{"formula": "β-Si3N4(0001) with 6.0 NH2 and 6.0 NH per nm², after adding 2.7 HCl per nm²", "case": "one impact of a neutral 25 eV Ar atom, incident along the normal, aimed at a point 0.1 Å from the highest Si atom, on a line that passes 1.66 Å from H 4.3 Å above the top and 1.73 Å from N 3.3 Å above the top, slab at 0 K, at the moment of the greatest force on the projectile", "xc": "PBEsol on r2SCAN geometries", "remark": "not checked against measurements; one trajectory, not a mean", "potential energy V (zero for the slab at rest with the projectile far away) [eV]": 7.72}
{"formula": "bare Si0.5Ge0.5(100), with buckled dimers (p(2×2))", "case": "one impact of a neutral 35 eV Ar atom, incident along the normal, aimed at a point 0.1 Å from the highest atom, which is Ge, on a line that passes 0.09 Å from Ge at the top and 1.84 Å from Ge 1.7 Å below the top, slab at 0 K, at the moment of the greatest force on the projectile", "xc": "r2SCAN+rVV10 on r2SCAN geometries", "remark": "not checked against measurements; one trajectory, not a mean", "potential energy V (zero for the slab at rest with the projectile far away) [eV]": 22.09}
{"formula": "bare Ge(100), with buckled dimers (p(2×2))", "case": "one impact of a neutral 50 eV Ar atom, incident along the normal, aimed at a point 0.1 Å from the highest Ge atom, on a line that passes 0.10 Å from Ge at the top and 1.87 Å from Ge 1.6 Å below the top, slab at 0 K, at the moment of the greatest force on the projectile", "xc": "RPBE on r2SCAN geometries", "remark": "not checked against measurements; one trajectory, not a mean", "potential energy V (zero for the slab at rest with the projectile far away) [eV]": 31.76}
{"formula": "Si(100)-(2×1), with one H on each dimer atom", "case": "one impact of a neutral 25 eV Kr atom, incident along the normal, aimed at a point 0.1 Å from the highest Si atom, on a line that passes 0.58 Å from H 1.4 Å above the top and 0.10 Å from Si at the top, slab at 0 K, at the moment of the greatest force on the projectile", "xc": "r2SCAN meta-GGA", "remark": "not checked against measurements; one trajectory, not a mean", "potential energy V (zero for the slab at rest with the projectile far away) [eV]": 8.73}